DFT results

| Formula | Symmetry | System | Functional | Remark | Volume per atom [A^3/atom] |
|---|---|---|---|---|---|
| Rb2Ge2Br3I3 | Pmmm | under an applied pressure of 1.5 GPa | PET-OMat-S (machine-learned potential) | - | 36 |
| InAlAsSb | P3m1 | (10-10) in-plane biaxial strain of -0.75% | SevenNet-0 (machine-learned potential) | - | 30 |
| Cu2ZnHfO4 | P-3m1 | - | PBE | - | 13 |
| TiV2WN4 | Pmm2 | - | GFN1-xTB (tight binding) | - | 8 |
| Ba2ZrTiO6 | Pmm2 | (001) in-plane biaxial strain of +3% | rigid-ion Morse (force field) | doubtful | 14 |
| SnGe2SiO8 | Imm2 | (100) in-plane biaxial strain of +3% | rigid-ion Morse (force field) | - | 10 |
| InScAl2N4 | R-3m | - | PBEsol | - | 10 |
| Ti2N2O | Cc | - | PET-OMAD-S (machine-learned potential) | - | 10 |